transition-state theory on optB88-vdW//r2SCAN+rVV10 predicts that the reaction [C2H5O]* + MoCl5 → Cl* + [C2H5O]MoCl4 at a full inhibitor layer of ethanol (bound by EtOH + OH* → C2H5O* + H2O; 5.9 per nm²), less one molecule per cell, on amorphous HfO2 with 6.7 OH per nm² (1.19 nm² cell, gas at 10 Pa) (remark: not checked against measurements; a structure isn't fully relaxed; from a constrained structure, not a true saddle; in the adsorbed product the ligand only bridges to the surface; its electronic state is in doubt; one patch of a glass that a learned potential made; the separated products may be too high; the top may be a constrained point on the way into the layer; with estimated vibrations) has a log10 of the site-normalised net rate (s⁻¹) at 250 °C, parallel reactions not considered of 0.4, a log10 of the site-normalised net rate (s⁻¹) at 400 °C, parallel reactions not considered of -0.1 and a log10 of the site-normalised net rate (s⁻¹) at 550 °C, parallel reactions not considered of -0.5.
rev-vdW-DF2 predicts that Ni(CH3CH(CH3)NC(CH2)NCH(CH3)CH3)(ads) on NiSi(111) terminated by a mixed Ni/Si layer (remark: this method missed its lab check) has a formation energy (reference phases: Ni(s), CH4(g), NH3(g), H2(g)) of 4.88 eV.